Calculated properties

SiMe3(NMe2) adsorbed on AlN(10-10), with one NH2 on each top Al and one H on each top N (coverage 1.08 per nm², intact) was studied in r2SCAN+rVV10, where its closest H···N hydrogen-bonding contact, surface N-H as donor equals 2.27 Å.
Within r2SCAN+rVV10, SiMe3(NMe2) adsorbed on hydroxylated α-Al2O3(1-102), with 4.1 terminal OH and 4.1 bridging OH per nm² (coverage 0.82 per nm², intact) is found to have an O-H(surf)···N hydrogen bond length (shortest, H···N) of 1.80 Å and a largest change in d(Si–N) from the free to the adsorbed molecule of 0.020 Å.